* BaNiPdZn (R3m, No. 160), Ca(Ba), site fraction 1/8: r²SCAN DOS near EF (about ±0.4 eV) 0.524 states/eV per atom